rev-vdW-DF2 predicts that a bilayer of BiTeBr (Br-Bi-Te from the bottom) on BiTeBr (Te-Bi-Br from the bottom) in AbC AcB stacking (stacking order: bottom → top, anions: uppercase) (remark: not checked against measurements) has a theoretical E_gap of 1.5 eV.
r²SCAN gives Ge diffusing by the vacancy mechanism in MoN (molybdenum mononitride) in Pnma, #62 (substituting for Mo, with an Mo vacancy partner, cell setting b < c < a) (remark: not checked against measurements; the perfect host can distort, which makes this less sure; a structure wasn't relaxed in its final electronic state) a solute–vacancy binding energy (positive = attractive) of 1.10 eV.
rev-vdW-DF2 gives CH3CH2O adsorbed on the (0001) face of ruthenium after preadsorption of 1.9 C5H4CH3 groups per nm² (periodic surface cell of 1.59 square nanometres) a shortest O–Ru bond length between adsorbate and surface of 2.16 Å, a maximum C–H bond distance in the adsorbate of 1.11 Å, a d_C–C of the adsorbed species of 1.52 Å and a C-O bond length of the adsorbed species of 1.43 Å.
PBEsol on rescaled r²SCAN geometries gives a free-standing 0.46 nm thick (111) film of W in Im-3m (5 atomic layers, 300 K, current along [10-1]) (remark: not checked against measurements; very sensitive to the Fermi level) a ballistic Landauer conductance per unit width at μ − EF = +0.1 eV of 1.58 G₀/nm.